| compound | space group | system | functional | remark | result |
|---|---|---|---|---|---|
| InNbO₆Sr₂ | P2₁/c, No. 14 | W substituting for Nb (WNb) | r2SCAN with HSE06 band edges | - | transition level above valence band (+1/0) 4.21 eV; transition level below conduction band (+1/0) 1.07 eV; transition level above valence band (0/-1) 4.77 eV; transition level below conduction band (0/-1) 0.50 eV |
| ILaO₉V₂ | Pbcm, No. 57 | La on the vanadium site (La_V), 4c (0.47, 0.25, 0) | r2SCAN with HSE06 band edges | - | transition level above valence band (+2/+1) 1.01 eV; transition level below conduction band (+2/+1) 2.94 eV |
| θ-Al2O3 | C2/m | Si on Al's site next to a vacancy of O | PBE0 | some electrons of Si_Al–v_O(-4) may be the host's own; Si_Al–v_O(-4) may not be converged | transition level above valence band (-1/-4) 6.88 eV |
| amorphous HfO2 | - | Co on Hf's site, mean over sites | r2SCAN | the same calculation in HSE06 failed its lab check; a learned potential made the glass | transition level above valence band (-1/-2) 1.69 eV; transition level above valence band (-2/-3) 3.92 eV |
| hexagonal BaO₃Ti | P6₃/mmc, No. 194 | interstitial Ba (Baᵢ) | r2SCAN with HSE06 band edges | The perfect crystal gains by a distortion that a defect or a carrier set off in another calculation, so it is probably unstable at 0 K, and these numbers are for the undistorted form | transition level above valence band (+2/+1) 3.04 eV; transition level below conduction band (+2/+1) 0.27 eV |
| SrGa2O4 | P21 | V on Ga's site, site 2a at 0.22 0.67 0.72 | r2SCAN with HSE06 band edges | further charges may be stable | transition level above valence band (+2/+1) 2.66 eV; transition level below conduction band (+2/+1) 2.15 eV; transition level above valence band (+1/0) 3.83 eV; transition level below conduction band (+1/0) 0.97 eV |
| Na2Ta4O11 | R-3c | W on Ta's site, site 6b at 0 0 0 | DD-RSH-CAM | - | transition level above valence band (-2/-3) 5.90 eV; transition level below conduction band (-2/-3) 0.30 eV |
| MgIn2SnAs4 | I-42m | Mg vacancy | DD-RSH-CAM | further charges may be stable | transition level above valence band (+2/-2) 0.46 eV; transition level below conduction band (+2/-2) 0.58 eV |
| O₃W | P2₁/c, No. 14 | O-site vacancy (VO), 4e (0.25, 0.18, 0.49) | r2SCAN with HSE06 band edges | further charges may be stable | transition level above valence band (+1/0) 3.07 eV |
| cubic Tb3Cu3Sb4 | I-43d, cubic | terbium antisite on the copper site | HSE06 | further charges may be stable; 4f levels left out | transition level above valence band (+2/+1) 0.46 eV; transition level below conduction band (+2/+1) 0.12 eV |
| B₂Ba₂CaO₆ | C2/m, No. 12 | B-site vacancy (VB) | HSE06 | - | transition level above valence band (+2/+1) 0.52 eV |
| amorphous MgAl2O4 | - | interstitial Ag, mean over sites | HSE06 | this method failed its lab check; a learned potential made the glass; the carrier often lies away from the defect | transition level above valence band (+3/+2) 0.50 eV; transition level below conduction band (+3/+2) 4.67 eV; transition level above valence band (+3/+1) 0.40 eV; transition level below conduction band (+3/+1) 4.78 eV |
| monteponite (CdO) | - | Li substituting for Cd (LiCd) | r2SCAN with HSE06 band edges | further charges may be stable | transition level above valence band (+1/-1) 0.11 eV |
| rhombohedral perovskite AlLaO₃ | - | Al-site vacancy neighboring F substituting for O (VAl–FO) | PBE0 | the host may rearrange around F_O–v_Al(+2); the host may rearrange around F_O–v_Al(+1); a level of F_O–v_Al may be missing | transition level above valence band (+2/+1) 0.93 eV |
| Ga3Al2P3S3 | Pmm2 | S vacancy, site 1b at 0 0.5 0.22 | HSE06 | further charges may be stable | transition level above valence band (+2/0) 0.52 eV; transition level below conduction band (+2/0) 2.15 eV |
| BaSr2GaO4F | I4/mcm | Ga vacancy | HSE06 | further charges may be stable | transition level above valence band (+1/-1) 1.82 eV; transition level below conduction band (+1/-1) 3.91 eV |